Q: What does PBEsol+DMFT give for TiRhCu2 (I4/mmm)?
A: The computed bandgap is 0.00 eV.

Task: estimate the HSEsol result for a (001) film of Co2Ni (approx. thickness: 10 Å, orientation: {100} (parent cubic basis)).
Answer: computed bandgap 0.00 eV

Q: What does HSE12 give for the (001) ullmannite-type IrSbSe surface (d_slab = 6.2 Å)?
A: The computed bandgap is 1.14 eV.

Measurements on In3Se4 (phase not stated) find an optical gap of 0.55 eV (approximate, self-doped n-type).
Q: What does hybrid DFT (HSE06) give for the (110) surface of In3Se4 (C2/m) (11.4 Å film)?
A: The computed bandgap is 0.00 eV.